Simulation summary

tetragonal platinum(II) sulfide, carriers: holes | HSE06 | hole mass in HSE06, in the lightest direction 0.40 mₑ | hole mass in HSE06, in the heaviest direction 3.19 mₑ | assured density-of-states mass of the holes in HSE06 0.74 mₑ | complexity factor of the holes in HSE06 1.5 | assured complexity factor of the holes in HSE06 1.5 | least vertical distance from the holes' band to the next, near its edge, in HSE06 0.31 eV